First-principles data

BaPt(CN)4·4H2O in C2/c / r²SCAN+rVV10 shifted to the HSE06 gap / refractive index at 589 nm 2.55 / α_dir(589 nm) 25 per μm [experimental value: refractive index 1.6704 (monoclinic, yellow, at 589.6 nm)]
FeWV4 in #123 / r²SCAN with spin–orbit coupling / MAE/V 0.42 MJ/m³ / magnetic anisotropy energy (MAE) 0.071 meV per magnetic atom
GaHgRbF6 in #149 / r²SCAN / magnitude of CQ(Hg) 146 MHz / highest zero-field quadrupole resonance frequency of the Hg nuclei 73.0 MHz
GaCaBa in #107 / r²SCAN / electric field gradient (EFG) Vzz at barium nuclei -5.47 ×10²¹ V/m² / electric field gradient asymmetry η at the barium nucleus 0.11 / magnitude of CQ(Ba) 31.2 MHz / highest zero-field quadrupole resonance frequency of the Ba nuclei 15.6 MHz / electric field gradient asymmetry η at the calcium nucleus 0.05
Au2V3 in #139, 197Au nuclear gamma resonance (NGR) spectrum / r²SCAN / Au Mössbauer ΔEQ -1.24 mm/s / electric field gradient (EFG) Vzz at gold nuclei -11.7 ×10²¹ V/m² / electric field gradient asymmetry η at the gold nucleus 0.01
Pb3SnTe4 in Pm-3m, electrons / HSE06 with spin–orbit coupling / 600 K Seebeck coefficient when doped to 1e+18 carriers per cubic centimeter -40 μV/K / 600 K Seebeck coefficient when doped to 1e+19 carriers per cubic centimeter -80 μV/K / 600 K Seebeck coefficient when doped to 1e+20 carriers per cubic centimeter -89 μV/K
ScSe2 in C2/m / HSE06 with spin–orbit coupling / S (undoped, third-best conducting axis, 900 K) -31 μV/K
In2AuNa in #63, 197Au nuclear gamma resonance (NGR) spectrum / r²SCAN / Au Mössbauer ΔEQ 1.65 mm/s / electric field gradient (EFG) Vzz at gold nuclei 15.6 ×10²¹ V/m² / electric field gradient asymmetry η at the gold nucleus 0.01
Ca5IrAu2 in Pbam, 193Ir Mössbauer spectrum / r²SCAN / Ir Mössbauer ΔEQ -2.29 mm/s / electric field gradient (EFG) Vzz at iridium nuclei -14.7 ×10²¹ V/m² / electric field gradient asymmetry η at the iridium nucleus 0.26
TaSe4Cl6 in P-1 / r²SCAN+rVV10 / magnetic moment 0.00 μB per atom
RhCrCaP2 in #119 / r²SCAN with spin–orbit coupling / orbital moment per Cr atom for M ∥ [1 0 0.37] 0.000 Bohr magnetons / orbital moment per Cr atom for M ∥ [1 0 −0.45] -0.003 Bohr magnetons
CaSr4Te5 in #139 / HSE06 with spin–orbit coupling / ni(900 K) 1.3e+14 per cm³
Y2Pd3Al9 in C2/c / r²SCAN / C46 2.0 GPa
Sn3PtBa3 in #12 / r²SCAN / electric field gradient (EFG) Vzz at platinum nuclei 19.7 ×10²¹ V/m² / electric field gradient asymmetry η at the platinum nucleus 0.55
LiAsO3 in #15, for T = 300 K / r²SCAN / frequency at which the normalised accumulated lattice thermal conductivity for 100 nm crystallites reaches 90% 473 1/cm
CaSb2O6 (10-11) on a TlI (010) substrate / r²SCAN+rVV10 with HSE06 band edges / conduction band step from the substrate to the film -0.27 eV